DFT results

PBEsol on HSE06 geometries gives Cl_Si in diamond cubic elemental silicon [Fd-3m] (charge +2, spin 1/2, about C2v symmetry, nucleus: Si with 3 Si at 2.31 to 2.32 Å, with the most spin, mean of 2 alike) (remark: another electronic state than HSE06's) a spin density integrated over the atom's Voronoi cell of 0.029 electrons.
r2SCAN on HSE06 geometries predicts that As on Si's site next to P on Si's site in alpha-quartz SiO2 [P3221] (charge -1, spin 1/2, about C1 symmetry, nucleus: Si with 4 O at 1.59 to 1.63 Å, 3.11 Å from the atom with the most spin) (remark: this charge is never the stable one) has a spin density integrated over the atom's Voronoi cell of 0.005 electrons.
DD-PBE0 on HSE06 geometries gives Cr_Si in 4H-carborundum (4H polytype, charge +1, spin 1/2, on the hexagonal site of Si, about C1 symmetry, nucleus: Si with 4 C at 1.87 to 1.91 Å, 3.11 Å from the atom with the most spin) a spin density integrated over the atom's Voronoi cell of 0.011 electrons.
r2SCAN on HSE06 geometries gives Si_Hf in polar orthorhombic hafnium(IV) oxide [Pca2_1] (charge +1, spin 1/2, about C1 symmetry, nucleus: Hf with 7 O at 2.10 to 2.24 Å, 3.62 Å from the atom with the most spin) (remark: the electron may be partly the host's own) a spin density integrated over the atom's Voronoi cell of -0.001 electrons.